Calculations on hexagonal Sc₃C₂Br in P6₃/mmc with DFT (r2SCAN) yield a hole mass (in the ab plane) of 1.1 m_e and a hole mass (along c) of 1.8 m_e. With DFT (r2SCAN), we obtain for monoclinic Ag₂Pd₂Mg₃ in C2/m a reflectance (450 nm) of 50 %, a reflectance (550 nm) of 78 %, a reflectance (633 nm) of 86 % and a reflectance (650 nm) of 87 %. With r2SCAN+rVV10, we obtain for monoclinic CdBi₂S₄ in C2/m a hole mass (along b) of 0.55 m_e, a hole mass (at 12° from a) of 1.1 m_e and a hole mass (at 12° from the normal to the ab plane) of 3.0 m_e. Calculations on hexagonal Ga₃CoNd₈ in P6₃mc with DFT (r2SCAN) (remark: 4f moments left out) yield a log moment slope with log volume of 3.41 and a hydrostatic bulk modulus of 44.0 GPa. With DFT (r2SCAN), we obtain for orthorhombic Au₃As in Pmmn an elastic constant (C11) of 254 GPa, an elastic constant (C12) of 65.3 GPa, an elastic constant (C13) of 47.7 GPa, an elastic constant (C22) of 70.2 GPa, an elastic constant (C23) of 60.0 GPa and an elastic constant (C33) of 82.9 GPa. Calculations on Sc3Pd2Al3Si in P-62m with DFT (r2SCAN) yield a resistivity times mean free path along worst axis of 31.6 ×10⁻¹⁶ Ω m². With r2SCAN+rVV10, we obtain for orthorhombic NiLa₄Cl₅ in Immm a formation energy of -2.00 eV/atom. With DFT (r2SCAN), we obtain for monoclinic Ti₄AgS₈ in C2/m a plasma frequency of 2.15 eV, a rms Fermi velocity of 2.79 ×10⁵ m/s, a resistivity times mean free path of 31.7 ×10⁻¹⁶ Ω m², a lowest plasma frequency of 1.19 eV, a highest plasma frequency of 2.51 eV and a resistivity times mean free path along best axis of 23.8 ×10⁻¹⁶ Ω m². With DFT (r2SCAN), we obtain for hexagonal Pd₆LaAs₄ in P6̄m2 a shear modulus of 28.1 GPa, a Young's modulus of 78.7 GPa, a Poisson ratio of 0.40, a density of 9.38 g/cm³, a hydrostatic bulk modulus of 133 GPa and a universal anisotropy index of 0.26. With DFT (r2SCAN), we obtain for tetragonal Co₂MnMg in P4/mmm a quadrupole coupling size (Mn) of 15.7 MHz, a highest NQR line (Mn) of 4.39 MHz, a field gradient Vzz (Co) of -3.01 ×10²¹ V/m², a field gradient's asymmetry (Co) of 0.93, a quadrupole coupling size (Co) of 30.5 MHz and a highest NQR line (Co) of 5.94 MHz. With r2SCAN+rVV10, we obtain for tetragonal Cu₂TeBr in P4mm a reflectance (450 nm) of 16 %, a reflectance (550 nm) of 19 %, a reflectance (633 nm) of 30 % and a reflectance (650 nm) of 31 %. Calculations on Zr2GaN in P63/mmc with DFT (r2SCAN) yield an interband ε2 (0.5 eV) of 24, an interband ε2 (0.75 eV) of 25, an interband ε2 (1 eV) of 29, an interband ε2 (1.25 eV) of 28, an interband ε2 (1.5 eV) of 22 and an interband ε2 (2 eV) of 22. With DFT (r2SCAN), we obtain for orthorhombic MoScB₄ in Immm an elastic constant (C11) of 618 GPa, an elastic constant (C12) of 68.4 GPa, an elastic constant (C13) of 133 GPa, an elastic constant (C22) of 639 GPa, an elastic constant (C23) of 130 GPa and an elastic constant (C33) of 411 GPa. With r2SCAN+rVV10, we obtain for orthorhombic SnAtCl in Pnma a quadrupole coupling size (Cl) of 15.1 MHz and a highest NQR line (Cl) of 7.58 MHz. Calculations on Ba6AuGa2N in P21/c with DFT (r2SCAN) yield a field gradient Vzz (Ga) of -1.90 ×10²¹ V/m², a field gradient's asymmetry (Ga) of 0.83, a quadrupole coupling size (Ga) of 7.85 MHz, a highest NQR line (Ga) of 4.36 MHz, a field gradient Vzz (N) of -0.63 ×10²¹ V/m² and a field gradient's asymmetry (N) of 0.67. With DFT (r2SCAN), we obtain for orthorhombic In₅CuSc₆ in Cmmm a states at the Fermi level of 0.53 per eV per atom.